DFT results

With DFT (r2SCAN), we obtain for ordered CdSb₀.₅As₀.₅ in Pca2₁ (temperature: 600, carriers: electrons, doping: 19) a calculated band gap in the presence of spin-orbit coupling of 0.34 eV. Calculations on C3 Si2 Ti1 in R3m with hybrid DFT (HSE06) yield a calculated minimum vertical gap between the valence and conduction bands of 2.55 eV, a mass density of 3.71 g/cm^3 and an energy above the convex hull of competing phases of 289 meV per atom. With r²SCAN, from the optical spectrum, we obtain for LiGe in I41/amd a Drude plasma frequency of 4.87 eV. With r²SCAN, on the structure from r²SCANh, of the electrons alone, at long wavelengths, we obtain for ordered Ge₀.₉Si₀.₁ in I-4 a refractive index n (r2SCAN) of 3.975 and a r2SCAN birefringence of 0.000.